Simulation summary

The fluorine-vacancy pair (F(C)–V(Si)) in 4H-silicon carbide (space group P6_3mc, No. 186) (4H structure, charge state -1, at the silicon site coordinated by 4 C at 1.88 to 1.89 Å and the carbon site coordinated by 4 Si at 1.88 to 1.90 Å) was studied in r2SCAN meta-GGA (remark: such values missed their lab check), where its initial-state C 1s binding-energy shift from the perfect crystal (one atom 2.5 Å from the defect's centre) equals -1.99 eV, its initial-state C 1s binding-energy shift from the perfect crystal (mean over 2 atoms 2.6 Å from the defect's centre) equals -2.19 eV, its initial-state C 1s binding-energy shift from the perfect crystal (mean over 2 atoms 3.1 Å from the defect's centre) equals -0.01 eV and its initial-state C 1s binding-energy shift from the perfect crystal (mean over 2 atoms 3.8 Å from the defect's centre) equals 0.17 eV.